Simulation summary

crystal	space group	system	theory	remark	formation energy [eV]
In₄Ga₄S₃Se₅	P3m1, #156	neutral missing sulfur atom (v_S) (site 3 of 3), 48-atom cell, from the pure elements	LDA	doubtful: it includes the strain energy of another functional's geometry	2.78
BaLaMn2S5	P4/mmm	neutral S vacancy (site 1 of 2), 36-atom cell, from the pure elements	PBEsol	not the ground state; doubtful	2.05
TaMoIr2	P4/mmm	neutral Ir vacancy, 32-atom cell, from the pure elements	r²SCAN+SOC	-	3.69
LiYbCu2P2	P-3m1	neutral Yb vacancy, 24-atom cell, from the pure elements	PBEsol	-	4.50
CsLiCd3O4	Cm	neutral O vacancy (site 3 of 4), 27-atom cell, from the pure elements	SCAN	doubtful: it includes the strain energy of another functional's geometry	3.27
Ca₂InBi₅	I4/mmm, #139	neutral indium self-interstitial (Inᵢ), 32-atom cell, from the pure elements	LDA	doubtful: it includes the strain energy of another functional's geometry	0.89
Y₃AlO₆	R3̄, #148	neutral yttrium self-interstitial (Yᵢ), 40-atom cell, from the pure elements	r²SCAN+D3(BJ)-ATM	-	5.40
YIn6GaN8	P-42m	neutral N vacancy (next to 3 In and 1 Y), 32-atom cell, from the pure elements	PBEsol	-	1.59
HgZnC4N4Se4	P1	neutral C vacancy, 28-atom cell, from the pure elements	PBEsol	doubtful: it relaxed to a cell whose proportions differ from the given one's by over 8%	1.96
Sr₂Rh₃AgSb₄	P4̄m2, #115	neutral missing rhodium atom (v_Rh) (4-fold site), 30-atom cell, from the pure elements	r2SCAN	-	0.29
Mg₅Zn₄Al₄	P1̄, #2	neutral aluminum on the zinc site (Al_Zn), 26-atom cell, from the pure elements	LDA	doubtful: it includes the strain energy of another functional's geometry	0.34
TiSnPtS₆	Cm, #8	neutral missing sulfur atom (v_S) (next to 2 Pt and 1 Ti), 27-atom cell, from the pure elements	LDA	doubtful: it includes the strain energy of another functional's geometry	2.35
Ag₂Cu₇	C2/m, #12	neutral missing copper atom (v_Cu) (next to 4 Ag and 7 Cu), 27-atom cell, Ag-rich	r2SCAN	-	0.86
Cd₅HgS₄Te₂	P1, #1	neutral mercury on the tellurium site (Hg_Te) (next to 3 Cd and 1 Hg), 24-atom cell, from the pure elements	PBEsol	-	1.71
LaAu₉Zn₃	P1̄, #2	neutral missing gold atom (v_Au) (12-fold site), 26-atom cell, from the pure elements	HSE06	doubtful: it includes the strain energy of another functional's geometry	0.72
TiSn₂PtSe₈	P2/m, #10	neutral selenium on the tin site (Se_Sn) (site 2 of 2), 24-atom cell, from the pure elements	rev-vdW-DF2	doubtful: it includes the strain energy of another functional's geometry	1.24